Calculated properties

1. bare TiO2 anatase (101) surface, surface Ti atom (bonded to 5 O, and to Cl of the adsorbate; 0.7 Å below the adsorbate-free surface's top heavy atom; one of 3 alike) beside the adsorbed product of the step HfCl4 → HfCl3* + Cl*, θ = 0.86 nm⁻²: r2SCAN ΔSCF on r2SCAN+rVV10 geometries (remark: its lab check passed, but had no case like this; the product may have lower forms; less sure, as electrons probably drifted into a level that the hole pulls down; less sure for a transition metal in a compound) core-level Ti 2p3/2 binding-energy shift (relative to the substrate's own line) 0.04 eV, final-state (screening) part of the Ti 2p3/2 shift (relative to the substrate's own line) 0.08 eV
2. gas-phase reaction TeHEt → TeH + Et: r2SCAN-D4//PBE0-D3(BJ) (remark: spin-orbit coupling is treated only roughly) bond dissociation enthalpy at 298 K 191.9 kJ/mol
3. monoclinic HfZrO4 [Pc, #7], Al_Zr, polar orthorhombic phase, Hf and Zr in alternate (001) planes, charge 0, spin 1/2, about C1 symmetry, nucleus: Hf with 7 O at 2.01 to 2.35 Å, 2.35 Å from the atom with the most spin: r2SCAN on HSE06 geometries (remark: a lower, rearranged state exists) net spin on the atom (in its Voronoi cell) -0.007 electrons
4. oxidation of the Si-H bond in the SiGe cluster model SiH(GeH3)F-H by aqueous peracetic acid, 3 extra explicit H2O, [etchant] = 1 M, multistep oxidation pathway: PBE0-D3(BJ)/SMD//B3LYP-D4 (remark: this method missed its lab check) Gibbs energy of the reactant complex relative to the separated reactants (25 °C) 23.9 kJ/mol, Gibbs energy of the first transition state relative to the separated reactants (Si-O forms and H transfer, 25 °C) 34.4 kJ/mol, Gibbs energy of the intermediate relative to the separated reactants (adduct, 25 °C) 34.5 kJ/mol, Gibbs energy of the second transition state relative to the separated reactants (H-O forms, Si-H breaks, O-O breaks and H transfer, 25 °C) 73.9 kJ/mol, Gibbs energy of the product complex relative to the separated reactants (25 °C) -423.8 kJ/mol
5. gas-phase dissociation TiMe⁻ → Ti⁻ + CH3: ωB97M-V//ωB97X-D3(BJ) (remark: not checked against measurements) dissociation energy at 0 K 2.80 eV
6. non-crystalline Ga-Zn oxide of metal composition Ga:Zn = 2:1, Ga atom (bonded to 5 O; 3.89 Å from the defect) at an O vacancy holding one H (charge -1; as H on metal; the missing O was bonded to 3 Ga; nearest metals Ga at 1.9 Å, Ga at 1.9 Å, Ga at 2.3 Å, Zn at 3.2 Å and Ga at 3.3 Å): HSE06 on r2SCAN geometries (remark: such values missed their lab check; a learned potential made the glass; metals trap two of the electrons, and in HSE06 such forms are almost never as stable as charge +1) quadrupole coupling C_Q of ⁷¹Ga -18.4 MHz
7. Cl/Pd(110) with 2.3 Cl atoms nm⁻² adsorbed on the originally clean surface, reaction 1/2 Cl2(g) → Cl(surface), cell area 0.86 nm²: RPBE//r2SCAN+rVV10 (remark: r2SCAN+rVV10 missed its lab check; its electronic state is in doubt; r2SCAN+rVV10's magnetism here may be an artefact) mean reaction energy (from zero up to this coverage) -1.51 eV, mean reaction energy (from 1.2 per nm² up to this coverage) -1.47 eV
8. e + GeFCl3 → Cl + GeFCl2+ + 2e (dissociative ionization, gas phase): r2SCAN-D4//ωB97X-D3(BJ) (remark: not checked against measurements) thermochemical threshold energy at 0 K 12.77 eV
9. tetragonal LaRuGe3 [I4mm, #107], DFT-r2SCAN optimised crystal structure: HSE06 + Boltzmann transport with a constant mean free path (remark: the same calculation in r2SCAN missed its lab check) apparent carrier density from the size of the mean Hall coefficient at 295 K 7.64 ×10²² cm⁻³, Hall mobility at 295 K per nm of mean free path 0.430 cm²/(V s)
10. amorphous In-Ga oxide (In:Ga = 1:1), O atom (bonded to 4 In; to 3 In without the defect; 2.75 Å from the defect) at interstitial H (charge +1; as a hydroxyl; nearest metals In at 2.7 Å, Ga at 2.7 Å, In at 2.7 Å, Ga at 2.8 Å and In at 2.9 Å): HSE06 on r2SCAN geometries (remark: such values missed their lab check; a learned potential made the glass; includes a lasting rearrangement of the glass) quadrupole coupling C_Q of ¹⁷O 0.91 MHz
11. aqueous-phase acidic hydrolysis of the silicon–nitrogen bond by H3O⁺ in silicon nitride modeled as the SiH(OH)2-NHSiH3 cluster, 3 additional explicit water molecules, 1 M etchant, associative mechanism: B3LYP-D4/C-PCM (remark: this method missed its lab check; the vibrations don't confirm a saddle; ωB97M-V's Si-N barriers are far below those from measured etch rates) Gibbs energy rise at 25 °C (between the two points that set ωB97M-V's barrier) 40.7 kJ/mol
12. TaCl5 adsorbed on fluorinated α-Al2O3(0001), with 15.3 bridging F per nm², coverage 0.73 per nm², intact: HSE06-D3//r2SCAN+rVV10 (remark: not checked against measurements) adsorption energy (negative if bound) -0.58 eV
13. Ge(100)-2×1:H, with a single H on every dimer atom, reaction Ge-H* + SiH4 → Ge-SiH3* + H2, supercell area of 1.28 nm²: r2SCAN+rVV10 (remark: this method missed its lab check on barriers; other bonds change too) activation barrier (from the adsorbed state) 1.82 eV, transition-state energy (relative to the separated reactants) 1.61 eV
14. Zr(NMe2)4 adsorbed on bare β-Ga2O3(010), not dissociated, surface concentration 0.73E14 cm-2: ωB97M-V//r2SCAN+rVV10 (remark: not checked against measurements; partly dissociated, with a bond stretched by over 18%; the surface is metastable, as it has a lower form; a bond of the surface opens) adsorption energy (negative if bound) -5.99 eV
15. free pair of neutral boron and gallium atoms, screened-to-unscreened ratio of the internuclear potential, for the lowest state found: scalar-relativistic r2SCAN (remark: not checked against measurements) screening function (0.8 Å apart) 0.0240, screening function (0.9 Å apart) 0.0173, screening function (1 Å apart) 0.0125, screening function (1.1 Å apart) 0.00889, screening function (1.2 Å apart) 0.00605, screening function (1.3 Å apart) 0.00375
16. Σ5 (310)[001] symmetric tilt grain boundary in rock-salt MgO: DFT-HSE06 (remark: from thin grains and few k-points, so it can be tenths of an eV off) calculated band gap 5.11 eV, highest occupied level relative to the bulk valence band maximum 0.01 eV, lowest empty level relative to the bulk conduction band minimum -1.43 eV